Computed values

| Crystal | Symmetry | Theory | Calculated energy band gap [eV] |
|---|---|---|---|
| Ca2BN2 | R-3m | DFT (PBEsol) | 0.0 |
| sodium yttrium scandium sulfide (Na3Y2ScS6) | C2/m | hybrid DFT (HSE06) | 3.1 |